DFT results

Q: What does PBE give for CrSe2 [Fd-3m] (remark: doubtful: it includes the strain energy of another functional's geometry)?
A: The total energy relative to the octahedrally coordinated 1T polytype is 21.79 meV per atom.